1. trigonal BaNiZnBr6 in #149: DFT-PBEsol ΔHf -1.21 eV atom⁻¹
2. tetragonal ordered MgS0.8Te0.2 in #119: DFT-PBEsol ΔHf -1.27 eV atom⁻¹
3. monoclinic MgAg2SnSSe3 in #8: BLYP ΔHf -0.58 eV atom⁻¹
4. trigonal SbBP2 in #156: DFT (r2SCAN) ΔHf 0.18 eV atom⁻¹
5. rhombohedral Sr3Lu4O9 in #146: mBEEF ΔHf -3.49 eV atom⁻¹
6. trigonal Au2In2Sb in #164: DFT (r2SCAN) ΔHf -0.13 eV atom⁻¹
7. monoclinic Sr3LaO4 in #12: DFT (r2SCAN) ΔHf -2.95 eV atom⁻¹
8. cubic MnIn4 in #229: DFT (r2SCAN) ΔHf -0.04 eV atom⁻¹
9. W3Ag in Pm-3m: DFT-PBEsol ΔHf 0.50 eV atom⁻¹
10. orthorhombic MgSiO3 (magnesium metasilicate) in #72: r²SCAN+D3(BJ)-ATM (remark: doubtful: it includes the strain energy of another functional's geometry) ΔHf -3.02 eV atom⁻¹; vs expt.: MgSiO3 (enstatite, Pbca): formation enthalpy = -1545.1 kJ/mol (298 K)
11. cubic Cd3GeN in #221: N12 ΔHf 0.58 eV atom⁻¹
12. monoclinic Rb2Li2SiO4 in #12: MACE-MPA-0 (machine-learned potential) ΔHf -1.89 eV atom⁻¹
13. tetragonal Cs2CaI2Cl2 in #139: DFT (LDA) (remark: doubtful: it includes the strain energy of another functional's geometry) ΔHf -2.05 eV atom⁻¹
14. trigonal MgYAu2Zn2 in #164: PET-OMAD-S (machine-learned potential) ΔHf -0.57 eV atom⁻¹
15. rhombohedral LiInO2 (lithium indium oxide) in #160: DFT (r2SCAN) ΔHf -1.88 eV atom⁻¹
16. orthorhombic CdHgZn2Se4 in #38: DFT (r2SCAN) ΔHf -0.66 eV atom⁻¹